Computed values

Calculations on Nb5 Rh1 Ta6 (space group Immm) (wavelength: 633, thickness: 10) with PBEsol yield a yellowness b* of 4, a chroma C* of 4, a share of sunlight that a flat surface absorbs of 31 %, a transmittance of daylight through a film 10 nm thick of 20 %, a width of the hyperbolic range of photon energy of 0.00 eV and a contrast of the reflectance between polarisations at 633 nm of 1 points.
Calculations on Na1 O8 Ta3 (space group P2₁/c) with r2SCAN, quasi-harmonic to first order yield a mean linear thermal expansion at 300 K by r2SCAN of 6.3 10⁻⁶/K, a mean linear thermal expansion from 300 to 1000 K by r2SCAN of 7.5 10⁻⁶/K, a mean Grüneisen parameter at 300 K by r2SCAN of 0.90 and a thermal pressure coefficient at 300 K by r2SCAN of 2.31 MPa/K.
With r2SCAN, we obtain for Li1 Pb4 Pt1 (space group I4/mcm) a net magnetic moment of 0.00 μB/atom.
With HSE06, we obtain for F4 Sr1 Zn1 (space group Cmc2₁) a computed band gap of 6.93 eV.
Calculations on RbBi2 (space group Fd-3m) with r2SCAN+rVV10 yield a spin polarisation of the current, negative for the minority spin of 0.00 %, a root-mean-square Fermi velocity of 12.06 10⁵ m/s, a lowest plasma frequency of any direction of 6.54 eV, a resistivity times mean free path of 14.4 10⁻¹⁶ Ω m², a resistivity times mean free path, along the best axis of 14.4 10⁻¹⁶ Ω m² and a resistivity times mean free path, along the worst axis of 14.4 10⁻¹⁶ Ω m².
Calculations on Cd1 Cs1 Pr1 Te3 (space group Cmcm) with Boltzmann equation in r2SCAN yield a share of the lattice thermal conductivity that is tunnelling between modes at 300 K by the Boltzmann equation in r2SCAN of 10.83 %, a ratio of the best direction's lattice thermal conductivity to the worst's at 300 K by the Boltzmann equation in r2SCAN of 3.83, a lattice thermal conductivity in its worst direction at 300 K by the Boltzmann equation in r2SCAN of 0.27 W/(m K), a mean width of the phonons, as a share of their frequency, at 300 K by the Boltzmann equation in r2SCAN of 3.09 % and a mean lattice thermal conductivity in r2SCAN at 300 K of 0.651 W/(m K).
With r2SCAN, we obtain for Mo1 N3 Na3 (space group Cc) a static dielectric constant of 10.5.
Calculations on a Bi3 Ga1 O6(110) slab (space group Cmc2₁) with r2SCAN yield an ionization energy of 5.57 eV.
With r2SCAN+rVV10, we obtain for K2GeAs2 (space group Ibam) a shear modulus of 11 GPa and a Young's modulus of 28 GPa.
Calculations on CuInSnSe4 (space group I-4) with r2SCAN, of the electrons alone, at long wavelengths yield a birefringence of 0.037 and a refractive index of 3.034.
Calculations on ordered Hf₀.₅Zr₀.₅C (space group P4/mmm) with r2SCAN+rVV10 yield a net magnetic moment of 0.00 μB/atom.
With anisotropic Eliashberg theory in r2SCAN, we obtain for Ho3 N2 Se1 (space group P6₃/mmc) a superconducting temperature by anisotropic Eliashberg theory in r2SCAN, with any correction for spin-orbit coupling of 0.0 K.
Calculations on Cu2 O1 Ti3 (space group P4₁32) with r2SCAN+rVV10 yield a formation energy of -1.05 eV/atom.
With r2SCAN, we obtain for KGaSb4 (space group Pnma) a volume of 33.5 Å³/atom.
With r2SCAN, we obtain for the (131) surface of FeCo5 (space group Cmmm) a work function of 5.06 eV.
With r2SCAN, we obtain for Eu2 H6 Rh1 (space group Fm3̄m) a bulk modulus of 54 GPa.